PBE+U run on VFe4ZnO8 (space group Imm2) finished: magnetic moment = 0.1 μB/atom
MACE-MPA-0 (machine-learned potential) run on PdNi7Si8 (palladium nickel silicide) (space group Cm), biaxially strained by -3% in the (001) plane finished: energy relative to the unstrained cell = 17.81 meV/atom, mean in-plane stress, positive in tension = -7.822 GPa
PBE0@PBE run on Na2CaSe2 (sodium calcium selenide) (space group Ibam) finished: calculated band gap = 3.7 eV
DFT (PBE) run on Al2BGaP4 (space group Pm), biaxially strained by +1% in the (001) plane finished: volume = 19 Å³/atom